Formula & Space group & System & Method & Remark & Result \\
\hline
supported Ru_6 cluster on a single layer of WS2 & - & most stable configuration found, no reaction with the surface & HSE06+D3(BJ)//r2SCAN+rVV10 & the same calculation in r2SCAN+rVV10 missed its lab check; rests on an intact structure that is metastable against reacting with the surface; its magnetic state differs between methods & E_4 + E_2 − E_N (adsorbed clusters, N the total number of atoms) 3.17 eV \\
amorphous Si3N4 with 4.3 NH2 and 4.3 NH per nm² & - & reaction N-H* + Ru(EtCp)2 → N-Ru(EtCp)* + EtCpH (Ru(EtCp)2 = bis(ethylcyclopentadienyl)ruthenium) at a full inhibitor layer of 2,2,6,6-tetramethyl-3,5-heptanedione (enol) (bound by Hthd + NH2* → C11H19O2* + NH3; 1.7 per nm²), less one molecule per cell,, 1.16 nm² cell, gas at 10 Pa & transition-state theory on ωB97M-V//r2SCAN+rVV10 & not checked against measurements; crowded by its periodic images; its edge-sharing tetrahedra may be unusually reactive; one patch of a glass that a learned potential made; the product can fall back, so it assumes a further step that takes 1 s; the reference layer relaxed to a lower form; the slab has a lower form; with estimated vibrations & log10 of the net turnover frequency in s⁻¹ at 150 °C, neglecting competing reactions -26.3; log10 of the net turnover frequency in s⁻¹ at 250 °C, neglecting competing reactions -21.2; log10 of the net turnover frequency in s⁻¹ at 350 °C, neglecting competing reactions -17.2 \\
cleavage of oxygen from surface-bound CO2, with CO and O both staying adsorbed, on tetragonal WSi2(112) terminated by silicon & - & - & harmonic transition-state theory on RPBE//rev-vdW-DF2 & the surface itself rearranges & log10 of the site-normalized backward rate constant in s⁻¹ at unit coverages, 300 °C 7.7 \\
phosphosilicate glass (P/Si molar ratio 0.125, simulated as Si32P4O74) & - & one Xe atom, closest guest–host pair Xe···O at 2.79 Å, in one cell's bottleneck, bounded by a ring of 9 Si, 1 P and 10 O and centred 2.3 Å from the nearest atom of the glass without the guest & transition-state theory on r2SCAN+rVV10 & not checked against measurements; the glass is a bond-switching model; uncertain by an order of magnitude or more; a real film may be far more permeable & base-10 logarithm of the gas permeability of that cell in mol/(m·s·Pa) at 25 °C in the dilute limit -54.2; base-10 logarithm of the gas permeability of that cell in mol/(m·s·Pa) at 200 °C in the dilute limit -39.5; base-10 logarithm of the gas permeability of that cell in mol/(m·s·Pa) at 400 °C in the dilute limit -32.1; base-10 logarithm of the gas permeability of that cell in mol/(m·s·Pa) at 900 °C in the dilute limit -24.5 \\
monoclinic HfO2 & P21/c & Hf monovacancy (V_Hf), charge -1, spin 1/2, about C1 symmetry, nucleus: O with 3 Hf at 2.06 to 2.09 Å, 2.89 Å from the atom with the most spin & DD-PBE0 on HSE06 geometries & the state is in doubt & ¹⁷O isotropic hyperfine coupling constant -3.60 MHz; electron–nuclear dipolar coupling constant T for ¹⁷O (A∥ = A_iso + 2T) -2.56 MHz; nuclear quadrupole coupling constant of ¹⁷O 0.74 MHz; spin density integrated over the atom's Voronoi cell 0.013 electrons \\
[In(H2O)6]³⁺(aq) + C2H6O7P2²⁻(aq) ⇌ [In(C2H6O7P2)(H2O)4]⁺(aq) + 2 H2O & - & ligand, in any protonation state: 1-hydroxyethane-1,1-diphosphonate & r2SCAN-D4/SMD//B3LYP-D4 with 12 explicit outer waters & the same calculation in ωB97M-V/SMD missed its lab check; the method's mean absolute error on like measurements is 1.9 log units & binding constant expressed as log10 K at 25 °C 10.5 \\
Si0.5Ge0.5(100), with OH on each dimer's Si and H on its Ge, on alternate sides of the row & - & reaction Ge-H* + aniline → Ge-NHPh* + H2, slab cell with a surface area of 1.22 nm² & r2SCAN+rVV10 & one random arrangement of the alloy & bond distance of the new N-Ge bond in the final state 1.90 Å \\
RuAl & Pm-3m & Al migration by the vacancy mechanism, self-diffusion, rich limits set by the pure elements or spontaneous vacancies, ignoring other compounds & PBEsol on r2SCAN geometries & the same calculation in r2SCAN missed its lab check; a structure wasn't relaxed in its final electronic state; the vacancy wasn't relaxed in its final electronic state; diffusion in real samples may be far faster & Q with thermal equilibrium vacancies (Ru-rich limit) 5.72 eV; Q with thermal equilibrium vacancies (Al-rich limit) 6.98 eV \\